Calculated properties

PET-OMAD-S (machine-learned potential) predicts that RbTaF₃ in Pm3̄m (-2.25% equibiaxial strain in (001), other strain components zero) has a lowest optical phonon at the zone centre (negative if imaginary) of 89.03 cm⁻¹.
r2SCAN predicts that Sr₂CaO₃ in P3̄m1 (biaxially strained by -0.5% in the (0001) plane) has a lowest optical phonon at the zone centre (negative if imaginary) of 101.7 cm⁻¹, a mean lattice thermal conductivity at 300 K of 8.980 W/(m K), a lattice thermal conductivity across the c axis at 300 K of 9.083 W/(m K), a lattice thermal conductivity along the c axis at 300 K of 8.774 W/(m K) and a mean lattice thermal conductivity at 300 K with a single isotope of each element of 9.019 W/(m K).
MACE-MPA-0 (machine-learned potential) gives BaSrCu₂Ga₂ in P3̄m1 a lowest optical phonon at the zone centre (negative if imaginary) of 60.88 cm⁻¹.
HSE06 gives La₃BiO₃ in C2/m a lowest optical phonon at the zone centre (negative if imaginary) of 46.25 cm⁻¹.
PBEsol gives TaMoW2 in Fm-3m a lowest optical phonon at the zone centre (negative if imaginary) of 168.5 cm⁻¹ and an electrons' mean free path at 300 K of 18.82 nm.
rVV10 gives GeIBr₂ in C2/m a lowest optical phonon at the zone centre (negative if imaginary) of 18.50 cm⁻¹.
r2SCAN predicts that D022 NbAl3 in I4/mmm (-1.5% uniaxial strain along [100], other dimensions held) has a lowest optical phonon at the zone centre (negative if imaginary) of 177.8 cm⁻¹.
MACE-MPA-0+D3(BJ) (machine-learned potential) gives Sc₂Se₂Te in Immm a lowest optical phonon at the zone centre (negative if imaginary) of 46.32 cm⁻¹.
GFN1-xTB (tight binding) gives SiGe in R3̄m a lowest optical phonon at the zone centre (negative if imaginary) of 48.73 cm⁻¹.
HSE06 gives W₂B in I4/mcm (uniaxially strained by +4.5% along [100], zero transverse strain) a lowest optical phonon at the zone centre (negative if imaginary) of -90.29 cm⁻¹.
PET-OMat-S (machine-learned potential) gives LaLuCo₂Si₂ in Imma (+2.4% uniaxial deformation along [100]) (remark: doubtful: it relaxed to a cell whose proportions differ from the given one's by over 8%) a lowest optical phonon at the zone centre (negative if imaginary) of 82.66 cm⁻¹.
Experimentally, unstrained CaF2 (cubic, Fm-3m) has a thermal conductivity of 9.71 W/(m K) (single crystal, 309 K). r2SCAN gives cubic CaF₂ (-0.75% uniaxial deformation along [110]) a lowest optical phonon at the zone centre (negative if imaginary) of 258.7 cm⁻¹, a mean lattice thermal conductivity at 300 K of 11.12 W/(m K) and a mean lattice thermal conductivity at 300 K with a single isotope of each element of 11.18 W/(m K).
LDA predicts that Sn3S2Se4 in P-3m1 (+3% biaxial strain in the (0001) plane) (remark: doubtful: it relaxed to a cell whose proportions differ from the given one's by over 8%) has a lowest optical phonon at the zone centre (negative if imaginary) of 23.87 cm⁻¹.
GAM predicts that Li₂TlSbO₄ in I4̄2m (lattice fixed to that of Li₂TlAsO₄) has a lowest optical phonon at the zone centre (negative if imaginary) of 83.08 cm⁻¹, a mean electronic relative permittivity of 4.379, a long-wavelength refractive index (mean over directions) of 2.093 and a birefringence (extraordinary less ordinary index) of -0.038.
PBEsol gives Zr₆WPt in I4/mmm (-0.8% uniaxial deformation along [110]) a lowest optical phonon at the zone centre (negative if imaginary) of 98.56 cm⁻¹.
r²SCAN+rVV10 gives BN in Fmm2 (shear strain of +1.8% between the [001] and [010] directions) a lowest optical phonon at the zone centre (negative if imaginary) of 767.7 cm⁻¹.
PBEsol predicts that TiVMo₂N₂ in Imm2 has a lowest optical phonon at the zone centre (negative if imaginary) of 171.4 cm⁻¹, an electron-phonon coupling constant λ of 0.501 and an electrons' mean free path at 300 K of 3.790 nm.
PBEsol gives Sn2BO3Br in P321 a lowest optical phonon at the zone centre (negative if imaginary) of 67.36 cm⁻¹, a mean electronic relative permittivity of 5.179, a mean lattice thermal conductivity at 300 K of 1.184 W/(m K), a lattice thermal conductivity across the c axis at 300 K of 1.356 W/(m K), a lattice thermal conductivity along the c axis at 300 K of 0.839 W/(m K) and a mean lattice thermal conductivity at 300 K with a single isotope of each element of 1.220 W/(m K).
PET-MAD-S 1.6 (machine-learned potential) predicts that Sn₂Pb₃Si₃ in Cmm2 (biaxially strained by -0.5% in the (001) plane) has a lowest optical phonon at the zone centre (negative if imaginary) of 22.98 cm⁻¹.
PBEsol predicts that CdHfN2 in R-3m (-0.8% biaxial strain in the (0001) plane) has a lowest optical phonon at the zone centre (negative if imaginary) of 63.13 cm⁻¹, a mean electronic relative permittivity of 9.585 and a long-wavelength refractive index (mean over directions) of 3.096.
PBEsol predicts that PbSe₂ in I4/mcm (under 0.5 GPa) has a lowest optical phonon at the zone centre (negative if imaginary) of -48.29 cm⁻¹.
r2SCAN predicts that K₂ScH₅ in P4/mmm has a lowest optical phonon at the zone centre (negative if imaginary) of 66.36 cm⁻¹, a mean electronic relative permittivity of 2.646, a long-wavelength refractive index (mean over directions) of 1.627 and a birefringence (extraordinary less ordinary index) of 0.106.
PBEsol predicts that Rb2PtSe2 in Immm has a lowest optical phonon at the zone centre (negative if imaginary) of 53.97 cm⁻¹, a mean electronic relative permittivity of 6.109 and a long-wavelength refractive index (mean over directions) of 2.472.
PBEsol predicts that Al₃B₂NAs₄ in R3m (lattice fixed to that of Ga₃B₂NAs₄) has a lowest optical phonon at the zone centre (negative if imaginary) of 57.82 cm⁻¹.